Q: What does DFT-PBE give for a sheet of Sn2PtSSe5 (space group Cm) (1 layer) (remark: doubtful)?
A: The electron affinity is 4.59 eV.

Q: What does DFT-PBE give for the (110) facet of lithium gallium sulfide (LiGaS2) (space group I-42d) (thickness t = 8.0 Å)?
A: The electron affinity is 3.60 eV.

Q: What does HSEsol give for a 2D sheet of ordered In0.5Ga0.5Te (remark: doubtful)?
A: The electron affinity is 3.98 eV.

Q: What does PBE+D3 give for a 2D sheet of Al3GaSSeTe2?
A: The electron affinity is 3.76 eV.

Q: What does PBE0@PBE give for ordered Cd0.5Zn0.5S(11-20) (space group P3m1) (thickness t = 7.9 Å)?
A: The electron affinity is 3.31 eV.

Task: estimate the DFT-HSE06 result for B2NP(11-20) (space group R3m) (thickness t = 8.7 Å).
Answer: electron affinity 4.17 eV

Task: estimate the DFT-HSE06 result for a N_O center in a sheet of magnesium metatitanate (MgTiO3) (site fraction 1/18) (remark: doubtful).
Answer: electron affinity 2.88 eV

Task: estimate the DFT-PBEsol result for a 2D sheet of ordered PtSe0.25S1.75 (remark: doubtful).
Answer: electron affinity 4.82 eV

Q: What does PBE+D3(BJ) give for a 2D sheet of rhombohedral bismuth(III) selenide (space group R-3m) (1 monolayer)?
A: The electron affinity is 4.98 eV.

Q: What does HSE06@PBE give for a sheet of Mo2S3Te (space group Cm) (1 layer)?
A: The electron affinity is 3.57 eV.

Task: estimate the DFT-r2SCAN result for the (110) facet of tantalum monocarbide (TaC) (space group F-43m) (thickness t = 6.8 Å).
Answer: electron affinity 4.04 eV

Task: estimate the DFT-PBEsol result for CdHgSSe(11-20) (space group P3m1) (thickness t = 4.3 Å).
Answer: electron affinity 4.03 eV

Task: estimate the RPBE result for AlGa2N3(11-20) (space group P3m1) (thickness t = 8.0 Å).
Answer: electron affinity 3.78 eV

Q: What does PBEsol+D3(BJ) give for alpha-quartz silicon dioxide(0001) (space group P3221) (thickness t = 5.5 Å)?
A: The electron affinity is 4.86 eV.
In the lab, SiO2 (phase not stated) shows an electron affinity of 0.9 eV.

Q: What does HSE06@PBE give for MgSeTe2Zn2(010) (space group Imm2) (thickness t = 4.3 Å)?
A: The electron affinity is 3.28 eV.

Task: estimate the PBEsol+D3 result for the (100) surface of Ga3P2As (space group Imm2) (5.8 Å film).
Answer: electron affinity 4.96 eV

Task: estimate the DFT-PBE result for the (10-10) facet of indium(III) nitride (InN) (thickness t = 15.5 Å).
Answer: electron affinity 4.97 eV
When InN (P63mc) is measured, the electron affinity is 5.8 eV (approximate).

Task: estimate the DFT-PBE result for α-gallium(III) oxide(0001) (thickness t = 9.0 Å).
Answer: electron affinity 3.95 eV
Experimentally, Ga2O3 (C2/m) has an electron affinity of 4 eV (approximate).

Task: estimate the DFT-PBE result for a 2D sheet of ordered HfSe0.25S1.75.
Answer: electron affinity 5.14 eV

Task: estimate the r²SCAN+rVV10 result for a 2D sheet of boron nitride (BN) (space group P-6m2) (1 monolayer).
Answer: electron affinity 0.86 eV
In the lab, BN (cubic, F-43m) shows an electron affinity of -0.3 eV.

Q: What does DFT (LDA) give for HfO4Sn(100) (space group Cmmm) (thickness t = 10.2 Å)?
A: The electron affinity is 6.47 eV.

Task: estimate the DFT (LDA) result for a 2D sheet of ordered WSe1.5S0.5 (space group Cm) (1 monolayer) (remark: doubtful).
Answer: electron affinity 3.63 eV

Task: estimate the r²SCAN+rVV10 result for ordered K0.5Rb0.5Au(110) (space group Fm-3m) (thickness t = 14.5 Å).
Answer: electron affinity 2.83 eV

Task: estimate the PBE+D3(BJ) result for a sheet of Bi2Te3 (space group R-3m) (1 layer).
Answer: electron affinity 4.30 eV
In experiments on Bi2Te3 (R-3m), the electron affinity is 5.2 eV.

Task: estimate the DFT-PBEsol result for the (11-20) surface of InGaSbAs (space group P3m1) (4.3 Å film).
Answer: electron affinity 3.83 eV

Q: What does optB88-vdW give for a (100) thin film of FPSrZn (thickness ≈ 8 Å, Cd substituted for the outermost Zn)?
A: The electron affinity is 3.30 eV.

Task: estimate the DFT (LDA) result for the (10-10) surface of Al5GaN6 (space group P31m) (14.1 Å film).
Answer: electron affinity 3.09 eV

Task: estimate the DFT-PBEsol result for the (010) surface of SiGe (space group Cm) (7.9 Å film, hydrogen-capped).
Answer: electron affinity 3.50 eV

Task: estimate the revPBE+D3 result for IPZn2(11-20) (space group P3m1) (thickness t = 4.0 Å).
Answer: electron affinity 2.60 eV

Q: What does DFT-PBE give for the (100) surface of PbSn4Se5 (space group I4/mmm) (4.3 Å film)?
A: The electron affinity is 3.52 eV.

Task: estimate the PBE+D3(BJ) result for a 2D sheet of Mo2S6W (space group Cm) (layer count 3) (remark: doubtful).
Answer: electron affinity 4.14 eV

Task: estimate the HSE06@PBE result for ordered Ga0.5Al0.5P(110) (space group Pmc21) (thickness t = 10.0 Å).
Answer: electron affinity 3.61 eV